Within rSCAN, Bi substituting for Sr in RaSrBr4 (R-3m) (1 in 4) (remark: doubtful: it includes the strain energy of another functional's geometry) is found to have a substitution energy of 6.57 eV.